B4 MgO, on the lattice of ZnO by TPSS -> average electron effective mass 0.35 m0
TiZrS4 in P3m1, -0.75% uniaxial strain along [11-20] by WC (remark: doubtful: the gap is so narrow that the bands may be inverted) -> average electron effective mass 0.94 m0
rhombohedral ScBiO3 in R3c, -1.5% biaxial strain in the (0001) plane by PBEsol -> average electron effective mass 0.74 m0
monoclinic Zn3Mg2O5 in Cm by r2SCAN -> average electron effective mass 0.28 m0
orthorhombic Pb2ScSbO6 in Imm2 by GLLB-SC -> average electron effective mass 0.43 m0
Ga3AlO6 in Cm, +4.5% shear strain between [100] and [010] by PBEsol -> average electron effective mass 0.26 m0
cubic CsPbBr3 in Pm-3m, -0.75% biaxial strain in the (001) plane by LAK -> average electron effective mass 0.25 m0
rhombohedral TiCaO3 in R3m by PBE -> average electron effective mass 1.13 m0
orthorhombic Be3HgS2Se2 in Pmm2, +2% biaxial strain in the (010) plane by LDA -> average electron effective mass 0.24 m0
rhombohedral Sc2SeTe2 in R3m by LDA -> average electron effective mass 0.46 m0
SrH2 in Pnma, on the lattice of BaH2 by PBEsol -> average electron effective mass 0.62 m0
HfSn3O8 in P-42m by SCAN -> average electron effective mass 0.25 m0
orthorhombic Mo3WO8 in Pmm2 by PBEsol -> average electron effective mass 0.61 m0
In2GaAlP4 in P-4m2, -1% biaxial strain in the (001) plane by r2SCAN (remark: doubtful) -> average electron effective mass 0.15 m0
α-PbO in P4/nmm by rev-vdW-DF2 -> average electron effective mass 0.32 m0
hexagonal CuIO3 in P63 by PBEsol (remark: doubtful) -> average electron effective mass 0.78 m0